compound  case  functional  remark  result
Me3Ga on the clean (100) face of TiC  coverage 0.82 per nm², intact  r2SCAN+rVV10  at best metastable, as a reacted form is lower in r2SCAN+rVV10  deformation energy of the surface 0.11 eV; deformation energy of the adsorbate 0.78 eV; interaction energy of the deformed adsorbate and surface -2.43 eV; nonlocal dispersion term of the adsorption energy -0.51 eV
MoO$_2$Cl$_2$ on GaN(10-10) with each top-layer Ga capped by one F and each top-layer N by one H  coverage 1.01 per nm², intact  r2SCAN+rVV10  at best metastable, as a reacted form is lower in r2SCAN+rVV10  deformation energy of the surface 0.13 eV; deformation energy of the adsorbate 0.74 eV; interaction energy of the deformed adsorbate and surface -1.97 eV; nonlocal dispersion term of the adsorption energy -0.42 eV; zero-point energy change on adsorption 0.03 eV; highest harmonic wavenumber of the adsorbate 1045 cm-1
CoCp2 adsorbed on hydroxylated monoclinic HfO2(001), with 7.6 bridging OH per nm²  coverage 0.95 per nm², intact  r2SCAN+rVV10  -  deformation energy of the surface 0.09 eV; deformation energy of the adsorbate 0.05 eV; interaction energy of the deformed adsorbate and surface -0.87 eV; nonlocal dispersion term of the adsorption energy -0.50 eV
aniline adsorbed on AlN(10-10), with one OH on each top Al and one H on each top N  coverage 1.08 per nm², intact  r2SCAN+rVV10  the surface is metastable, as it has a lower form  deformation energy of the surface 0.19 eV; deformation energy of the adsorbate 0.02 eV; interaction energy of the deformed adsorbate and surface -0.92 eV; nonlocal dispersion term of the adsorption energy -0.29 eV
SiH2(NEt2)2 adsorbed on Si(100)-(2×1), with one NH2 and one H on each dimer, and every NH2 on the same side of the row  coverage 0.42 per nm², intact  r2SCAN+rVV10  -  deformation energy of the surface 0.02 eV; deformation energy of the adsorbate 0.02 eV; interaction energy of the deformed adsorbate and surface -0.69 eV; nonlocal dispersion term of the adsorption energy -0.48 eV
B$_2$H$_6$ on clean β-Si$_3$N$_4$(0001)  coverage 0.67 per nm², intact  r2SCAN+rVV10  the surface is metastable, as it has a lower form; at best metastable, as a reacted form is lower in r2SCAN+rVV10  deformation energy of the surface 0.12 eV; deformation energy of the adsorbate 0.14 eV; interaction energy of the deformed adsorbate and surface -1.09 eV; nonlocal dispersion term of the adsorption energy -0.20 eV
Hf[N(CH3)2]4 on pristine Ag(111)  coverage 0.87 per nm², intact  r2SCAN+rVV10  -  deformation energy of the surface 0.08 eV; deformation energy of the adsorbate 0.75 eV; interaction energy of the deformed adsorbate and surface -2.40 eV; nonlocal dispersion term of the adsorption energy -1.12 eV
EtSH adsorbed on bare anatase TiO2(001)  coverage 0.78 per nm², intact  r2SCAN+rVV10  the real surface's reconstruction is left out; the surface is metastable, as it has a lower form; at best metastable, as a reacted form is lower in r2SCAN+rVV10; a bond of the surface opens  deformation energy of the surface 0.45 eV; deformation energy of the adsorbate 0.07 eV; interaction energy of the deformed adsorbate and surface -1.64 eV; nonlocal dispersion term of the adsorption energy -0.24 eV